DFT results

isolated Ti adatom on Al(111) under 3% biaxial tensile strain by PBEsol (remark: the same calculation in r2SCAN+rVV10 missed its lab check on metal adatoms) → adsorption energy from the free atom (negative if bound) -3.791 eV
single Mn adatom on 1L h-BN by HSE06+D3(BJ)//r2SCAN+rVV10 (remark: the same calculation in r2SCAN+rVV10 missed its lab check on metal adatoms) → adsorption energy from the free atom (negative if bound) -0.315 eV
V/Ag(111) (single adatom) by PBEsol (remark: the same calculation in r2SCAN+rVV10 missed its lab check on metal adatoms) → adsorption energy from the free atom (negative if bound) -2.696 eV
a single Fe adatom on TiN(111), with a full layer of NH in the places of the next N by RPBE (remark: the same calculation in r2SCAN+rVV10 missed its lab check on metal adatoms; an idealized termination) → adsorption energy from the free atom (negative if bound) -2.319 eV
isolated Ag adatom on Rh(111) under 1.5% biaxial compressive strain by RPBE (remark: the same calculation in r2SCAN+rVV10 missed its lab check on metal adatoms) → adsorption energy from the free atom (negative if bound) -1.959 eV
V/Cu(100) (single adatom) by RPBE (remark: the same calculation in r2SCAN+rVV10 missed its lab check on metal adatoms) → adsorption energy from the free atom (negative if bound) -2.657 eV
P/Ni(100) (single adatom) by r2SCAN+rVV10 (remark: not checked against measurements) → adsorption energy from the free atom (negative if bound) -5.933 eV
isolated Co adatom on clean β-Si₃N₄(0001) by rev-vdW-DF2 (remark: the same calculation in r2SCAN+rVV10 missed its lab check on metal adatoms; the adatom is metastable, as it's lower once it enters or rearranges the surface; the surface is metastable, as it has a lower form) → adsorption energy from the free atom (negative if bound) -4.527 eV
Rh/Au(111) (single adatom) by PBEsol (remark: the same calculation in r2SCAN+rVV10 missed its lab check on metal adatoms; functionals disagree on its spin) → adsorption energy from the free atom (negative if bound) -3.941 eV
a single Os adatom on bare GaN(10-10) by r2SCAN+rVV10 (remark: this method missed its lab check on metal adatoms; the adatom is only metastable, as it can enter the surface; the adatom is metastable, as it's lower once it enters or rearranges the surface; functionals disagree on its spin) → adsorption energy from the free atom (negative if bound) -3.329 eV
single B atom adsorbed on clean MgO(100) by HSE06+D3(BJ)//r2SCAN+rVV10 (remark: not checked against measurements) → adsorption energy from the free atom (negative if bound) -2.695 eV
a single Mo adatom on Ir(111) with a quarter monolayer of C by RPBE (remark: the same calculation in r2SCAN+rVV10 missed its lab check on metal adatoms; the added element's arrangement is assumed) → adsorption energy from the free atom (negative if bound) -6.291 eV
individual Pt adatom on Pt(111) with a 25% monolayer coverage of N by PBEsol (remark: the same calculation in r2SCAN+rVV10 missed its lab check on metal adatoms; the added element's arrangement is assumed) → adsorption energy from the free atom (negative if bound) -4.325 eV
Ag/Nb(100) (single adatom) by RPBE (remark: the same calculation in r2SCAN+rVV10 missed its lab check on metal adatoms) → adsorption energy from the free atom (negative if bound) -2.404 eV
isolated Ir adatom on single-layer MoSe₂ by r2SCAN+rVV10 (remark: this method missed its lab check on metal adatoms) → adsorption energy from the free atom (negative if bound) -2.888 eV
Fe/W(110) (single adatom) by r2SCAN+rVV10 (remark: this method missed its lab check on metal adatoms) → adsorption energy from the free atom (negative if bound) -4.561 eV